DFT results

O7Sb2Sr2 weberite, -2.4% biaxial strain in the (001) plane, other dimensions held by r2SCAN+D4 → mean high-frequency relative permittivity 3.622, long-wavelength index of refraction (isotropic average) 1.903
CsKLi2Cl4 (Cmmm) by PBEsol → mean high-frequency relative permittivity 2.609, long-wavelength index of refraction (isotropic average) 1.615
O3PbSr (R-3) by AK13 → mean high-frequency relative permittivity 4.087, long-wavelength index of refraction (isotropic average) 2.022, n_e − n_o -0.209
ScSF (P4/nmm), on the lattice of YSF by GAM (remark: doubtful) → mean high-frequency relative permittivity 8.110, long-wavelength index of refraction (isotropic average) 2.848
Ga2In2BN5 (Imm2) by PBEsol (remark: doubtful) → mean high-frequency relative permittivity 7.420, long-wavelength index of refraction (isotropic average) 2.724
As2CaCs2Sr (P-4m2) by SOGGA (remark: doubtful) → mean high-frequency relative permittivity 6.376, long-wavelength index of refraction (isotropic average) 2.525
AlAsSZn (R3m), +2% biaxial strain in the (10-10) plane by PBEsol (remark: doubtful) → mean high-frequency relative permittivity 7.843, long-wavelength index of refraction (isotropic average) 2.801
AgCuSe4Y2 (Cm) by r2SCAN → mean high-frequency relative permittivity 7.563, long-wavelength index of refraction (isotropic average) 2.750